Simulation summary

monoclinic InAl<sub>4</sub>AsPSb<sub>3</sub> (space group Cm); revTPSS; m<sub>e</sub>* 0.32 m_0
cubic zinc hexafluorotitanate (ZnTiF<sub>6</sub>) (space group Fm-3m); DFT-r2SCAN (remark: doubtful); m<sub>e</sub>* 7.62 m_0
orthorhombic CsCuClBr (space group Cmcm); AM05; m<sub>e</sub>* 0.32 m_0
triclinic CuCd<sub>2</sub>As<sub>2</sub>O<sub>8</sub> (space group P-1); DFT-PBEsol (remark: doubtful); m<sub>e</sub>* 3.36 m_0
HfSn2S5Se (space group P3m1); rVV10; m<sub>e</sub>* 0.52 m_0
Li2RbBN2 (space group I4/mmm, no. 139); DFT-PBEsol; m<sub>e</sub>* 0.44 m_0
Ba2Mg3O5 (space group Immm); DFT-PBEsol; m<sub>e</sub>* 0.45 m_0
Cs3Au2I (space group Immm); DFT-PBEsol; m<sub>e</sub>* 0.47 m_0
cubic Ca<sub>2</sub>RuH<sub>6</sub> (space group Fm-3m); DFT-PBEsol; m<sub>e</sub>* 0.66 m_0
rhombohedral Mg<sub>3</sub>ZnSe<sub>2</sub>Te<sub>2</sub> (space group R3m); DFT-PBEsol; m<sub>e</sub>* 0.14 m_0
tetragonal LaYV<sub>2</sub>O<sub>8</sub> (space group I-4m2); vdW-DF-cx; m<sub>e</sub>* 1.12 m_0
trigonal cadmium metaphosphate (CdP<sub>2</sub>O<sub>6</sub>) (space group P-31m); r2SCAN+D4; m<sub>e</sub>* 0.38 m_0
LaInSe2 (space group Pmn21); DFT-PBEsol; m<sub>e</sub>* 0.49 m_0
rhombohedral Sc<sub>4</sub>SSe<sub>3</sub>Te<sub>2</sub> (space group R3m); MS-PBEl; m<sub>e</sub>* 0.67 m_0
Sr4PbTe5 (space group I4/m); rev-vdW-DF2; m<sub>e</sub>* 0.18 m_0
orthorhombic ScSeF (space group Cmcm); DFT-HSE06; m<sub>e</sub>* 3.13 m_0
triclinic Sn<sub>2</sub>Ge<sub>2</sub>RuP<sub>4</sub> (space group P1); DFT-PBEsol; m<sub>e</sub>* 0.18 m_0
trigonal Li<sub>2</sub>Nb<sub>2</sub>Se<sub>3</sub>S (space group P3m1); MS-PBEl; m<sub>e</sub>* 0.54 m_0
orthorhombic InGa<sub>2</sub>P<sub>2</sub>As (space group Imm2); DFT-PBEsol; m<sub>e</sub>* 0.06 m_0
trigonal CaMg<sub>5</sub>P<sub>4</sub> (space group P-3m1); DFT-HSE06; m<sub>e</sub>* 0.40 m_0
BaBi2Al2O7 (space group R32); TASK; m<sub>e</sub>* 0.94 m_0
Y4In2O9 (space group Cm); DFT-r2SCAN; m<sub>e</sub>* 0.39 m_0
rhombohedral ordered AlAs<sub>0.5</sub>Sb<sub>0.5</sub> (space group R3m); DFT-r2SCAN (remark: doubtful); m<sub>e</sub>* 0.14 m_0
tetragonal LGSe (LiGaSe<sub>2</sub>) (space group P-4m2); rSCAN; m<sub>e</sub>* 0.19 m_0
monoclinic scandium phosphate (ScPO<sub>4</sub>) (space group P2<sub>1</sub>/c); DFT-r2SCAN; m<sub>e</sub>* 1.48 m_0
monoclinic Sr<sub>2</sub>Ca<sub>2</sub>SiGeO<sub>8</sub> (space group C2); DFT-r2SCAN; m<sub>e</sub>* 0.44 m_0
tetragonal CsRb<sub>3</sub>Mg<sub>4</sub>Bi<sub>4</sub> (space group I4mm); DFT-r2SCAN; m<sub>e</sub>* 0.10 m_0
triclinic Hg<sub>2</sub>AsI<sub>2</sub> (space group P-1); DFT (LDA) (remark: doubtful); m<sub>e</sub>* 0.37 m_0
tetragonal KNa<sub>2</sub>AsO<sub>4</sub> (space group I-42m); DFT-PBEsol; m<sub>e</sub>* 0.45 m_0
inverse perovskite lithium barium fluoride; DFT-PBEsol; m<sub>e</sub>* 0.57 m_0
monoclinic Ge<sub>6</sub>S<sub>2</sub>Te<sub>3</sub>Se (space group Cm); DFT (LDA); m<sub>e</sub>* 0.18 m_0
trigonal RbPdO<sub>6</sub>Br (space group P312); mBEEF; m<sub>e</sub>* 1.96 m_0